Calculated properties

| formula | symmetry | system | theory | remark | result |
|---|---|---|---|---|---|
| HgZn2Se2Te | P3m1, no. 156 | - | DFT-r2SCAN | - | mh* (harmonic average over directions) 0.139 m₀ |
| RhPt2B | Pmmn, no. 59 | (100) slab, slab thickness = 8.3 Å | DFT-HSE06 | doubtful: it includes the strain energy of another functional's geometry | surface energy σ 2.01 J/m2 |
| Mg2Pb3S4Se | C2/m | neutral Mg-on-Pb antisite (next to 3 S and 3 Se), 30-atom cell | PBEsol+D3(BJ) | - | calculated width of the largest electronic gap close to EF 1.093 eV; calculated energy of the lowest unoccupied state relative to the highest occupied state 1.093 eV |
| Ir2Co | C2/m, no. 12 | (100) slab, slab thickness = 9.3 Å | r2SCAN+rVV10 | doubtful: it includes the strain energy of another functional's geometry | surface energy σ 3.40 J/m2 |
| SrSnO3 (strontium stannate) | Imma, no. 74 | Se dopant on a Sn site, 1 out of 6 | DFT-HSE06 | - | length of lattice vector a 5.703 Å; cell parameter along the b axis 8.029 Å; lattice parameter c 5.740 Å; average bond length at the dopant site (6 nearest neighbors) 2.020 Å; relative change in volume per atom -0.415 % |
| Cs2MoBr6 | Fm-3m, no. 225 | In dopant on a Mo site, 1 out of 4 | PET-OMat-S (machine-learned potential) | - | ΔE_sub -0.74 eV |
| Hf2TiC3 | P-3m1, no. 164 | neutral Hf antisite on the Ti site, 48-atom cell, μi = μi(pure element) | DFT-r2SCAN | - | formation enthalpy -0.26 eV |
| In4Ga3AlSb8 | Cm, no. 8 | neutral interstitial O atom, calculated in a cell of 32 atoms | DFT-HSE06 | - | calculated width of the largest electronic gap close to EF 0.350 eV; calculated energy of the lowest unoccupied state relative to the highest occupied state 0.350 eV |